Ti5Si3 (pentatitanium trisilicide) in P6_3/mcm, interstitial hydrogen diffusion, highest saddle point on the [001] migration path, H adjacent to 3 Ti; r2SCAN; vibrational quantum of H for the lower of two modes orthogonal to the reaction coordinate (rigid host) 178 meV; ħω of H (stiffer of two modes perpendicular to the path, fixed host) 178 meV
TiTaN2 in I41/amd, H trapped at a vacancy of Ta, H next to 1 N, one Ti atom moved from its own site to a site of Ta; r2SCAN (remark: the real crystal is probably full of vacancies, unlike this ideal one); smallest ħω of the three localized H modes in a rigid host lattice 98 meV; ħω_2 of H in the frozen host (ω1 ≤ ω2 ≤ ω3) 100 meV; energy of the highest of the three local vibrational modes of H in a frozen host lattice 402 meV